First-principles data

| Crystal | Space group | Method | Density ρ [g/cc] | Energy above the lowest-energy combination of other phases [meV per atom] |
|---|---|---|---|---|
| BeCr$_{12}$GeO$_{21}$ | R3, no. 146 | r²SCAN+U | 5.16 | 38 |